At the DFT-HSE06 level, hexagonal Ca3MnN3 (P63/m) shows a computed bandgap of 1.33 eV. At the DFT-HSE06 level, Cs3ReO5 (P3121) shows a computed bandgap of 4.31 eV.